- ilmenite-type LiTaO₃, V_Ta⁰ center, 40-site supercell, all Δμ = 0 relative to the elemental phases: PBE defect formation energy 16.85 eV
- ZnGeN2 in P3m1, neutral Zn-on-Ge antisite, 36-atom cell, from the pure elements: LDA (remark: doubtful: it includes the strain energy of another functional's geometry) defect formation energy 0.33 eV
- titanium mercury lead carbide Ti₄HgPbC₂ in P6̄m2, Hg_Pb⁰ center, 32-site supercell, all Δμ = 0 relative to the elemental phases: r2SCAN+SOC (remark: doubtful: it includes the strain energy of another functional's geometry) defect formation energy -0.53 eV
- intermetallic ZrNi₄Zn in F4̄3m, V_Zr⁰ center, 24-site supercell, all Δμ = 0 relative to the elemental phases: PBEsol defect formation energy 4.18 eV
- Hf₄CN₂ in I4̄m2, V_Hf⁰ center (5-fold site), 35-site supercell, all Δμ = 0 relative to the elemental phases: rev-vdW-DF2 (remark: doubtful: it includes the strain energy of another functional's geometry) defect formation energy 4.68 eV
- zirconium nitride Zr₃N₄ in I4̄3d, V_N⁰ center, supercell size: 28 atoms, chemical potential limit: N-rich: MACE-MPA-0 (machine-learned potential) defect formation energy 3.41 eV
- aluminum oxide Al₂O₃ in R3̄, V_Al⁰ center (site 3 of 3), supercell size: 40 atoms, chemical potential limit: Al-rich: SevenNet-l3i5+D3(BJ) (machine-learned potential) defect formation energy 10.93 eV
- Chevrel-phase BaMo₆S₈, V_Mo⁰ center, 30-site supercell, all Δμ = 0 relative to the elemental phases: r2SCAN defect formation energy 2.51 eV
- Sb₄S₃SeTe₂, Te_Sb⁰ center (site 1 of 4) in a sheet, 20-site supercell, all Δμ = 0 relative to the elemental phases: PBEsol+D3 (remark: doubtful: it includes the strain energy of another functional's geometry) defect formation energy 1.23 eV
- Ge5SiN8 in I-4, neutral Ge vacancy (site 2 of 2), 28-atom cell, from the pure elements: r2SCAN (remark: doubtful: it includes the strain energy of another functional's geometry) defect formation energy 8.13 eV
- ordered Al₀.₅In₀.₅N in R3m, Al_In⁰ center, 28-site supercell, all Δμ = 0 relative to the elemental phases: PBEsol defect formation energy -3.25 eV
- ordered Si₀.₃₇₅Ge₀.₆₂₅ in P4̄3m, Geᵢ⁰ center, supercell size: 32 atoms, chemical potential limit: Si-rich: PBE defect formation energy 3.57 eV